Calculated properties

| compound | case | theory | remark | quadrupole coupling C_Q of ¹⁷O [MHz] |
|---|---|---|---|---|
| amorphous InGaZnO4 of low density (5.53 g/cm³) | O atom (bonded to 2 In and 1 Ga at 1.91 to 2.13 Å), defect-free, quenched sample 6 | LAK on r2SCAN geometries | such values missed their lab check; a learned potential made the glass | 4.50 |